[r2SCAN+rVV10] thallium mercury chloride (TlHgCl3) in No. 62: square root of the a-axis mean-square displacement of Cl at 298 K = 0.169 Å, rms displacement of Cl along the b axis at 298 K = 0.167 Å, rms displacement of Cl along c at 298 K = 0.149 Å
[HSE06+SOC] Rb2Au3Tl intermetallic in No. 51: Seebeck coefficient S_a of the undoped material at 300 K = 10 μV/K, Seebeck coefficient S_a of the undoped material at 600 K = 25 μV/K, Seebeck coefficient S_a of the undoped material at 900 K = 32 μV/K, Seebeck coefficient S_b of the undoped material at 300 K = -18 μV/K, Seebeck coefficient S_b of the undoped material at 600 K = -36 μV/K, Seebeck coefficient S_b of the undoped material at 900 K = -54 μV/K
[r2SCAN+rVV10] C7H7MnN7O in No. 9: maximum phonon wavenumber = 3221 cm^-1, phonon band center = 984 cm^-1, Debye temperature Θ_D based on the mean phonon frequency ⟨ω⟩ = 1887 K, largest gap in the phonon spectrum = 844 cm^-1, zero-point vibrational energy = 182.9 meV/atom, constant-volume specific heat capacity at 298 K = 0.999 kJ/(kg K)
[r2SCAN+U] DyNi(SO4)(OH)3 in No. 62: root-mean-square displacement of Dy along one axis at 0 K = 0.034 Å, root-mean-square displacement of Ni along one axis at 0 K = 0.040 Å, root-mean-square displacement of H along one axis at 0 K = 0.129 Å, root-mean-square displacement of S along one axis at 0 K = 0.041 Å, root-mean-square displacement of O along one axis at 0 K = 0.060 Å
[r2SCAN+rVV10] Sc4Te5Se in No. 12, for T = 600 K: a-axis κ_ph within one 100 nm crystallite = 0.92 W/(m K), lattice contribution to the thermal conductivity along b within one grain of size 100 nm = 1.7 W/(m K), single-grain lattice thermal conductivity κ_l (c axis, 100 nm grain) = 0.70 W/(m K)
[r²SCAN] NaSr3Gd(PO4)3F in No. 147, for T = 300 K: phonon thermal conductivity (κ_ph) = 1.4 W/(m K), phonon thermal conductivity of the isotopically pure crystal = 1.4 W/(m K), lattice thermal conductivity of a polycrystal with 100 nm grains = 1.2 W/(m K), thermal diffusivity due to phonons = 0.62 mm²/s, isochoric heat capacity per unit volume = 2.21 MJ/(m³ K), anharmonic phonon linewidth as a percentage of phonon frequency (weighted by heat capacity) = 3.5
[r²SCAN] Li2GeF6 in No. 136: mean Li on-site force constant = 51 N/m, mean Ge on-site force constant = 613 N/m, mean F on-site force constant = 161 N/m
[r2SCAN+rVV10] AgGe2AsSe6 in No. 15, for T = 300 K: 50% thermal conductivity accumulation frequency = 32 cm^-1, 90% thermal conductivity accumulation frequency = 164 cm^-1
[r²SCAN] magnesium mercury sulfide (MgHgS2) in No. 26: largest electro-optic tensor element r_ij = 6.51 pm/V, maximum electro-optic figure of merit n³r = 84.3 pm/V, largest electro-optic n³r normalised to the permittivity along the field = 7.00 pm/V
[r2SCAN+rVV10 and r2SCAN] BiOS in No. 139: frequency of the strongest IR mode = 98 cm^-1, maximum IR mode intensity = 1215 km/mol, total intensity of the IR-active modes = 3178 km/mol, ω_LO,max = 510 cm^-1
[r2SCAN+U] ZnFeSi2O6 in No. 15, for T = 300 K: 100 × F_cubic/F_harmonic at classical thermal displacements = 14, four-phonon percentage of the total scattering rate of heat-carrying phonons = 7, off-diagonal contribution to lattice thermal conductivity in percent = 10
[r²SCAN] α-SrTa2O6: electron polaron coupling constant α = 3.17, electron polaron binding energy E_p = 245 meV, polaronic electron mass = 2.6 mₑ, hole Fröhlich coupling constant = 7.85, averaged LO-phonon energy E_LO = 75 meV
[HSE06] calcium indium oxide (CaIn2O4) in No. 227: high-frequency dielectric constant = 3.51, refractive index n = 1.87, birefringence = 0.000, electronic zero-frequency reflectivity R(0) = 0.092, optical polarizability = 10.9 Å³ per formula unit
[r²SCAN] Mg2HgS3 in Fdd2: E above hull = 34 meV/atom, cohesive energy (E_coh) = 3.29 eV atom⁻¹, density = 4.04 g cm⁻³, formation energy per atom including spin-orbit coupling = -1.169 eV atom⁻¹
[r²SCAN] Y3Si6N11 in No. 100: ΔH_f = -1.53 eV atom⁻¹
[r²SCAN] BaRhCuZn intermetallic in No. 160: a-axis plasma energy = 5.0 eV, plasma energy along the c axis = 2.8 eV
[r²SCAN] AgBi2CuO2Se2 in No. 115: n (E ⊥ c) = 3.504, refractive index n_c (E ∥ c) = 3.300
[r2SCAN+SOC] cesium platinum fluoride (Cs2PtF6) in No. 164, n-type carriers (remark: The electrons are so heavy that they may hop rather than move in bands, which the calculation assumes): thermopower at 300 K for a doping level of 1e+18 cm⁻³ = -756 μV/K, thermopower at 300 K for a doping level of 1e+19 cm⁻³ = -557 μV/K, thermopower at 300 K for a doping level of 1e+20 cm⁻³ = -359 μV/K, thermopower at 300 K for a doping level of 1e+21 cm⁻³ = -165 μV/K
[r²SCAN] Gd2CCl in No. 166: net magnetization = 3.66 Bohr magnetons per atom
[r²SCAN] L12 FePd3: vibrational Helmholtz energy A_vib at 50 K = 27 meV/atom, vibrational Helmholtz energy A_vib at 100 K = 23 meV/atom, vibrational Helmholtz energy A_vib at 200 K = 2 meV/atom, vibrational Helmholtz energy A_vib at 298 K = -29 meV/atom, vibrational Helmholtz energy A_vib at 600 K = -170 meV/atom, vibrational Helmholtz energy A_vib at 1000 K = -416 meV/atom
[r²SCAN] BaMg2Ge2 in I4/mmm: intrinsic resistivity at 300 K = 66.0 μΩ cm
[r2SCAN+SOC] corundum-type In2O3, hole carriers: thermopower at 600 K for a doping level of 1e+18 cm⁻³ = 886 μV/K, thermopower at 600 K for a doping level of 1e+19 cm⁻³ = 688 μV/K, thermopower at 600 K for a doping level of 1e+20 cm⁻³ = 490 μV/K, thermopower at 600 K for a doping level of 1e+21 cm⁻³ = 294 μV/K
[r2SCAN+SOC] silver aluminum tin selenide (AgAlSnSe4) in No. 82: Seebeck coefficient S_a of the undoped material at 900 K = -689 μV/K, c-axis Seebeck coefficient α_c (undoped, T = 900 K) = -617 μV/K
[r²SCAN] barium strontium iridium oxide (Ba3SrIrO6) in No. 167 (remark: without LO-TO splitting): highest optical phonon frequency at Γ = 558 cm^-1